| crystal | symmetry | case | method | remark | result |
|---|---|---|---|---|---|
| tetragonal intermetallic La5Ag2Sn | I4/mcm, tetragonal | neutral V_Sn defect, simulation box of 32 atoms | mBEEF | - | density of states within about 0.4 eV of the Fermi level 1.179 states/eV per atom |
| Nb4B2SnS | P-6m2 | (11-20) surface, 8.2 Å film | DFT (PBEsol) | - | density of states within about 0.2 eV of the Fermi level 0.660 states/eV per atom |
| rhombohedral Ga6AlAs5Sb2 | R3m, rhombohedral | Cd_Al defect, 1/4 substitution | hybrid DFT (HSE06) | - | calculated gap between filled and empty levels 0.000 eV |
| tetragonal intermetallic YZrCo2 | P4/mmm, tetragonal | W_Zr defect, 1/8 substitution | hybrid DFT (HSE06) | - | density of states within about 0.4 eV of the Fermi level 0.443 states/eV per atom; spin polarisation near the Fermi level 24.64 %; net spin moment of the cell 13.22 μB; largest spin moment on one atom 1.677 μB |
| HfNb2Al4 | I4/mmm | - | DFT (r2SCAN) | - | volume 17.3 Å³/atom |
| trigonal scandium gallium aluminum nitride (ScGa4AlN6) | P3m1, trigonal | neutral V_N defect (site 4 of 6), simulation box of 36 atoms | DD-RSH-CAM | doubtful | calculated widest gap near the Fermi level 1.584 eV |
| BaSr2Zn | P4/mmm | (110) surface, 5.6 Å film | optB88-vdW | doubtful | work function 1.07 eV |
| rhombohedral cesium sodium cobalt fluoride (Cs2NaCoF6) | R-3m, rhombohedral | - | DFT (PBEsol) | - | largest spin moment on one atom 3.078 μB |
| Pt2B | Fddd | neutral Pt interstitial, 24-atom cell | DFT (r2SCAN) | - | largest shift of a host atom 1.762 Å |
| tetragonal barium zinc silicide (BaZn6Si2) | P4/mmm, tetragonal | - | DFT (PBEsol) | - | density of states within about 0.4 eV of the Fermi level 0.264 states/eV per atom |
| orthorhombic intermetallic CaAu2Zn5 | Immm, orthorhombic | - | vdW-DF3-opt2 | doubtful: it includes the strain energy of another functional's geometry | formation energy -0.32 eV/atom |
| tetragonal intermetallic HfGaAl(100) surface | P4/nmm, tetragonal | 9.6 Å thick | DFT (PBEsol) | - | surface energy 1.82 J/m2 |
| TlGeI3 | Pnma | (010) surface, 4.3 Å film | hybrid DFT (HSE06) | - | calculated smallest direct gap 3.424 eV |
| tetragonal iridium palladium cobalt silicide (IrPdCo2Si2) | P4mm, tetragonal | - | DFT (PBEsol) | - | volume 12.2 Å³/atom |
| tetragonal ordered GaP0.75Sb0.25 | I-42m, tetragonal | N_P defect (site 2 of 2), 1/12 substitution | DFT (r2SCAN) | - | lattice constant a 5.574 Å; lattice constant c 11.01 Å; mean distance from the doped site to its 4 nearest neighbours 2.040 Å; change in volume per atom -3.458 % |
| FeCoNi3 | I4mm | - | DFT (r2SCAN) | - | magnetic moment 1.36 μB/atom |